* monoclinic PdAgO₂ [C2/m]: HSE06 hybrid DFT calculated maximum gap around the Fermi energy 1.355 eV, calculated electronic gap between occupied and empty levels 1.355 eV
* triclinic ZrSOI₂ [P1̄]: HSE06+D3 ρ 4.468 g/cm^3, mean NN distance 2.284 angstrom, unit-cell edge length a 6.954 angstrom, unit-cell edge length b 6.992 angstrom, lattice constant c 7.598 angstrom, average distance from S to the nearest atom 1.697 angstrom
* cubic trivanadium silicide: SCAN N(E) within ~0.4 eV of EF 1.184 states/eV per atom
* Y2Pt4InAl [P-3m1], (10-10) surface, 3.8 Å film: r²SCAN+SOC workfunction 3.61 eV
* CsK2CdF5 [Immm]: DFT (PBEsol) electron effective mass 0.53 m_e
* orthorhombic BaZnO₂ (barium zincate) [Cmcm], neutral oxygen interstitial (Oᵢ), vs. pure elements, 32 atoms/cell: DFT (PBEsol) formation enthalpy 0.43 eV
* trigonal Sn₃Pt₂S₈Se₂ [P3m1], phosphorus-on-sulfur substitution (PS) (site 5 of 8), substituted fraction x = 1/24: TM calculated electronic gap between occupied and empty levels 0.000 eV
* cubic BaPtGa (001) surface [P2₁3], 10.2 Å thick film: AM05 N(E) within ~0.2 eV of EF 0.496 states/eV per atom
* rhombohedral Al₄Ti₂C₅ [R3̄m]: DFT (PBEsol) N(E) within ~0.4 eV of EF 0.190 states/eV per atom
* monoclinic ordered Ga₀.₆Al₀.₄Sb [C2]: r2SCAN meta-GGA mean atomic volume 29.1 Å³/atom
* tetragonal ordered ScTa₀.₅Nb₀.₅Ge (001) surface [P4̄m2], 22.1 Å thick film: HSE06 hybrid DFT N(E) within ~0.2 eV of EF 0.691 states/eV per atom
* tetragonal BaAg₂O₂ [I4₁/amd]: WC (remark: doubtful: it includes the strain energy of another functional's geometry) E_f -1.14 eV per atom
* tetragonal MoCo₂Al [P4/mmm], neutral aluminum vacancy defect (VAl), 32-site supercell: r2SCAN meta-GGA mean outward displacement of first-shell atoms from the defect site -0.022 angstrom, displacement d_max of the most displaced host atom 0.070 angstrom
* monoclinic ZrVTe₄ [P2/m], free-standing 2D crystal, 1-layer-thick film: HSE06+D3(BJ) workfunction 5.36 eV
* hP12-WB2 [P63/mmc], S substituting for B (site 3 of 3), 1 in 32: r2SCAN meta-GGA N(E) within ~0.4 eV of EF 0.254 states/eV per atom
* tetragonal BSi₂As (110) surface [I4̄2d], 5.4 Å thick film: LAK workfunction 4.58 eV
* orthorhombic In₄N₂PSb [Amm2], ruthenium-on-antimony substitution (RuSb), substituted fraction x = 1/4: r2SCAN meta-GGA mean dopant-site bond length (CN = 4) 2.603 angstrom, change in cell volume per atom -3.647 %
* Pb3TeO4I2 [C2]: HSE06 hybrid DFT calculated maximum gap around the Fermi energy 2.597 eV, calculated electronic gap between occupied and empty levels 2.597 eV
* trigonal Ca₃ZnAl₃Sn₂ [P31m], antimony-on-tin substitution (SbSn), substituted fraction x = 1/12: HSE06 hybrid DFT N(E) within ~0.4 eV of EF 0.287 states/eV per atom
* monoclinic ordered Ba₀.₅Sr₀.₅AgSbSe₃ [Pm]: WC (remark: doubtful: it includes the strain energy of another functional's geometry) E_f -0.80 eV per atom
* HfTiPd [Pnma]: SevenNet-0 (machine-learned potential) modulus of rigidity (Hill average) 8.93 GPa, VRH-averaged elastic modulus E 26.22 GPa, max. Γ phonon freq. (computed cell) 213.7 cm^-1, νH 0.468, polycrystalline longitudinal sound velocity 3.870 km/s, polycrystalline transverse sound velocity 0.949 km/s
* In5P3S3 [Pmm2]: HSE06 hybrid DFT mean atomic volume 26.8 Å³/atom
* tetragonal MoRu₂Ni₂ (110) surface [I4mm], 5.5 Å thick film: v2-sregTM calculated bandgap energy 0.00 eV
* Ta3Nb5As3P5 [P1], Ge substituting for P (next to 6 Nb), 1 in 10: DFT (PBEsol) N(E) within ~0.4 eV of EF 0.312 states/eV per atom